First-principles data

According to r2SCANh, SrO3 (Aea2) has a formation energy of -1.49 eV atom⁻¹.

At the DFT (r2SCAN) level, NaLi<sub>2</sub>La<sub>7</sub>Fe<sub>2</sub>O<sub>16</sub> (Cm) shows a maximum magnetic moment on an individual atom of 2.95 Bohr magnetons, a volume magnetization μ<sub>0M</sub> of 0.00 T and an energy gain of the FM state over the most stable alternative spin configuration of -10 meV per magnetic atom.

According to r2SCAN, for the best-conducting or the mean polarisation, TiPtZn<sub>2</sub> (F-43m) (remark: above a zero of ε1 at 0.39 eV that is too damped to count) has a lowest plasmon energy (best-conducting or mean polarization) of 14.43 eV.

At the DFT (r2SCAN) level, CuIn<sub>2</sub>Se<sub>4</sub> (I-4) shows a charge-current spin polarization P<sub>j</sub> (majority spin positive) of 0.00 %, a smallest principal plasma frequency of 2.41 eV, a plasma frequency maximized over polarization directions of 2.50 eV, a ρ × λ of 25.3 10⁻¹⁶ Ω m², a resistivity × electron MFP, best axis of 25.0 10⁻¹⁶ Ω m² and a worst-axis ρλ product of 25.9 10⁻¹⁶ Ω m².

According to vdW-DF-cx, ordered Ta<sub>2</sub>Se<sub>0.5</sub>S<sub>0.5</sub> (P4mm) has a volume per atom of 17.4 Å³/atom.

According to DFT (r2SCAN), Dy<sub>6</sub>Ni<sub>2</sub>Pb (Immm) has a width of the photon-energy range with indefinite permittivity of 0.00 eV, a chroma in the L*a*b* color space of 3, a perceptual lightness L* of 76, a colour coordinate a* of 3, a color coordinate b* of 1 and a lowest principal plasma energy of 1.60 eV.

According to r2SCAN+rVV10, InSb2Se3 (P-3m1) has a K<sub>0</sub> of 32 GPa.

According to DFT (r2SCAN), chalcopyrite MgSnAs2 (I-42d) has a modulus of rigidity of 25 GPa and a Young's modulus E of 65 GPa.

According to DFT (r2SCAN), the (21-30) surface of Sr<sub>2</sub>Au<sub>3</sub>In<sub>4</sub> (P-62m) has a surface energy σ of 0.80 J m-2.

According to hybrid DFT (HSE06), RuIn<sub>3</sub> (P4<sub>2</sub>/mnm) has a computed minimum direct energy gap of 1.08 eV.

At the DFT-PBEsol level, KGaSb<sub>4</sub> (Pnma) (temperature: 300) shows a largest principal value of the PBEsol BTE lattice thermal conductivity tensor at 300 K of 1.93 W m⁻¹ K⁻¹, an average lattice thermal conductivity of the isotopically pure crystal at 300 K (BTE, PBEsol) of 0.96 W m⁻¹ K⁻¹, a proportion of heat-carrying phonon scattering caused by 4-phonon interactions at 300 K (Peierls-Boltzmann equation, DFT-PBEsol) of 15.0 %, a PBEsol BTE phonon MFP at 50% thermal conductivity accumulation at 300 K of 10.4 nm, a phonon thermal conductivity in the a direction at 300 K from the BTE with PBEsol force constants of 0.48 W m⁻¹ K⁻¹ and a PBEsol phonon thermal conductivity in the b direction at 300 K from Boltzmann transport theory of 1.93 W m⁻¹ K⁻¹.

According to DFT (r2SCAN), the (10-11) facet of CeCu2Zn3 (P6/mmm) has a surface energy σ of 1.38 J m-2.

At the Meep, on PBEsol level, Bi<sub>6</sub>NbO<sub>12</sub> (R-3) (gap: HSE06, wavelength: 365, period: 100, width: 30, height: 150) shows a wire grid polarizer contrast ratio at 365 nm of 14.7 dB and a wire-grid polarizer transmittance at 365 nm of 75 %.

According to G0W0@r2SCAN, K<sub>2</sub>TeO<sub>4</sub> (P2<sub>1</sub>/c) has a computed direct–fundamental quasiparticle gap difference (G₀W₀, electron–hole interaction neglected) of 0.01 eV.

At the hybrid DFT (HSE06) level, AgHg<sub>2</sub>GaS<sub>4</sub> (I-42m) shows an ε<sub>inf</sub> of 6.71, a lowest zone-centre optical mode frequency of 31 cm^-1 and a highest Γ-point phonon frequency including LO–TO splitting of 356 cm^-1.

According to r2SCAN+rVV10, Dy<sub>3</sub>Pd<sub>2</sub>In<sub>3</sub> (Cmcm) (remark: 4f levels left out) has a computed energy band gap of 0.00 eV.